Calculated properties

r2SCAN gives ordered Sc0.75Ga0.25N in #123 a lowest optical phonon frequency at Γ (imaginary shown as negative) of -75.63 cm⁻¹.
GFN1-xTB (tight binding) gives NiCoSi4 in #123 (under biaxial strain of +2% in the (001) plane) a lowest optical phonon frequency at Γ (imaginary shown as negative) of -64.57 cm⁻¹.
PBE gives Ga2YLaO6 in #164 (lattice fixed to that of LaYLu2O6) a lowest optical phonon frequency at Γ (imaginary shown as negative) of 35.36 cm⁻¹, a mean clamped-ion dielectric constant of 4.757 and a zero-frequency electronic refractive index (directional average) of 2.181.
PET-MAD-S 1.6 (machine-learned potential) gives AlB3N2Sb2 in Cm a lowest optical phonon frequency at Γ (imaginary shown as negative) of -47.97 cm⁻¹.
PBEsol gives willemite-II Si3N4 in #220 ((001) in-plane biaxial strain of +2%, no out-of-plane cell relaxation) a lowest optical phonon frequency at Γ (imaginary shown as negative) of 271.7 cm⁻¹, a mean clamped-ion dielectric constant of 4.817, a zero-frequency electronic refractive index (directional average) of 2.195 and a n_e − n_o of -0.008. Measurements on unstrained Si3N4 (amorphous) find an electronic permittivity of 3.8 and a refractive index of 2 (at 1060 nm, 298 K).
r2SCAN predicts that orthorhombic CrNa2O4 in #63 (remark: doubtful) has a lowest optical phonon frequency at Γ (imaginary shown as negative) of 30.12 cm⁻¹.
PET-OMat-S (machine-learned potential) predicts that Al4Cu2NiIr in #47 has a lowest optical phonon frequency at Γ (imaginary shown as negative) of 76.66 cm⁻¹.
PET-OMAD-S (machine-learned potential) predicts that Nb2HfSi3 in #65 has a lowest optical phonon frequency at Γ (imaginary shown as negative) of -51.59 cm⁻¹.
r2SCAN gives ordered AlSb0.25As0.75 in #215 ((001) in-plane biaxial strain of +1.5%, no out-of-plane cell relaxation) a lowest optical phonon frequency at Γ (imaginary shown as negative) of 93.61 cm⁻¹.
GFN1-xTB (tight binding) predicts that ordered Ga0.75Al0.25As0.75Sb0.25 in #25 has a lowest optical phonon frequency at Γ (imaginary shown as negative) of 32.24 cm⁻¹.
MACE-MPA-0 (machine-learned potential) predicts that SrPbTi2O6 in P4mm has a lowest optical phonon frequency at Γ (imaginary shown as negative) of -78.27 cm⁻¹.
PBE gives rutile SnO2 in P42/mnm a lowest optical phonon frequency at Γ (imaginary shown as negative) of 108.2 cm⁻¹.
PET-OMat-S (machine-learned potential) predicts that ordered Ga0.5Al0.5P0.5Sb0.5 in #156 has a lowest optical phonon frequency at Γ (imaginary shown as negative) of 62.42 cm⁻¹.
MACE-MPA-0 (machine-learned potential) gives ordered SnZr0.5Ti0.5O3 in #99 (remark: doubtful: it relaxed to a cell whose proportions differ from the given one's by over 8%) a lowest optical phonon frequency at Γ (imaginary shown as negative) of -38.72 cm⁻¹.
PET-OMat-S (machine-learned potential) gives FeMo4S8 in #216 a lowest optical phonon frequency at Γ (imaginary shown as negative) of 105.1 cm⁻¹.
MACE-MPA-0 (machine-learned potential) gives Au4PbSiSb4 in Amm2 a lowest optical phonon frequency at Γ (imaginary shown as negative) of 11.85 cm⁻¹.
Stillinger-Weber (force field) gives ordered ZnS0.8Se0.2 in #160 a lowest optical phonon frequency at Γ (imaginary shown as negative) of 46.82 cm⁻¹.
EAM (force field) gives NiAg3 in P4/mmm (-1.5% uniaxial strain along [110]) a lowest optical phonon frequency at Γ (imaginary shown as negative) of 80.24 cm⁻¹.
MACE-MPA-0+D3(BJ) (machine-learned potential) gives CsSnI2Br in P4/mmm (+2.4% biaxial strain in the (001) plane, other dimensions held) a lowest optical phonon frequency at Γ (imaginary shown as negative) of -29.55 cm⁻¹.
SevenNet-0 (machine-learned potential) predicts that ordered CaHf0.5Zr0.5O3 in #87 has a lowest optical phonon frequency at Γ (imaginary shown as negative) of -171.8 cm⁻¹.
MACE-MPA-0 (machine-learned potential) gives Al2Ni2Co in #139 a lowest optical phonon frequency at Γ (imaginary shown as negative) of 148.8 cm⁻¹.
PET-OMat-S (machine-learned potential) gives Ni3P in #221 a lowest optical phonon frequency at Γ (imaginary shown as negative) of 137.7 cm⁻¹.
PBE+D3 gives BaAu2Se2 in I4/mmm a lowest optical phonon frequency at Γ (imaginary shown as negative) of -63.88 cm⁻¹.
PBEsol gives CaSr2O3 in #164 a lowest optical phonon frequency at Γ (imaginary shown as negative) of 99.45 cm⁻¹.